With r2SCAN+rVV10, we obtain for Mg 5-atom cluster on dimerized Si(100)-(2×1) carrying a single H on every dimer atom (most stable isomer lying flat on the surface) (remark: a lower flat form between the capping groups may have been missed; the flat form isn't level) a shortest intracluster Mg–Mg distance of 3.04 Å, a shortest adsorbate–H(surface) distance of 2.26 Å, a cluster net charge from Bader analysis of 1.14 e, a net Hirshfeld spin moment of the cluster of 0.0 μ_B and a binding energy of the cluster to the surface, relative to the free cluster in the same frozen geometry (positive if bound) of 1.20 eV.

With r2SCAN+rVV10, we obtain for a 2-atom Mg cluster on the bare ZrN(100) surface (most stable isomer lying flat on the surface) a shortest intracluster Mg–Mg distance of 3.15 Å, a shortest adsorbate–N(surface) distance of 2.20 Å, a net Hirshfeld spin moment of the cluster of 0.0 μ_B and a binding energy of the cluster to the surface, relative to the free cluster in the same frozen geometry (positive if bound) of 2.93 eV.